Calculations on w-AlN with 16.7% La on the cation sublattice, ordered as complete columns parallel to c (stress-free, Al40La8N48 cell, uniform polarization reversal through the layered hexagonal structure) with r2SCAN+rVV10 (remark: not checked against measurements) yield a ferroelectric switching barrier of 348.7 meV per formula unit, an energy of the switched state relative to the initial state, with the dopant sites unchanged of -0.1 meV per formula unit and a spontaneous polarisation along c, taken as half the switched charge of 120.9 μC/cm2.